Simulation summary

HSE06 on r2SCAN+rVV10 geometries predicts that AlN:Lu (33.3 cat%), layered hexagonal structure with the layers fixed flat (0% biaxial strain relative to the wurtzite phase's (0001) plane, one Al32Lu16N48 SQS cell) (remark: not checked against measurements) has a top of the valence band relative to that in the wurtzite film after aligning at the anion sites of 1.25 eV and a lowest unoccupied eigenvalue with the wurtzite film's set to zero (anion alignment) of -0.48 eV.
HSE06 on r2SCAN+rVV10 geometries predicts that GaN:Lu (16.7 cat%), layered hexagonal structure with the layers fixed flat (-3% biaxial strain relative to the wurtzite phase's (0001) plane, one Ga40Lu8N48 SQS cell) (remark: not checked against measurements) has a top of the valence band relative to that in the wurtzite film after aligning at the anion sites of 0.34 eV and a lowest unoccupied eigenvalue with the wurtzite film's set to zero (anion alignment) of -0.66 eV.
HSE06 on r2SCAN+rVV10 geometries predicts that AlN:In (33.3 cat%), layered hexagonal structure with the layers fixed flat (+2% biaxial strain relative to the wurtzite phase's (0001) plane, one Al32In16N48 SQS cell) (remark: not checked against measurements) has a top of the valence band relative to that in the wurtzite film after aligning at the anion sites of 0.66 eV and a lowest unoccupied eigenvalue with the wurtzite film's set to zero (anion alignment) of 0.44 eV.